Computed values

## a-InGaZnO4:O_i, at a site where it rests at charge 0 as a peroxide ion, with O bonded to Zn at 2.05 Å, Ga at 2.07 Å, and O bonded to Ga at 1.95 Å, Zn at 2.10 Å, In at 2.28 Å
DD-PBE0 results
remark: a learned potential made the glass; not checked against measurements, and a related check on crystals missed; one site in one model
transition level below conduction band (0/-2): 1.55 eV
transition level above valence band (0/-2): 1.75 eV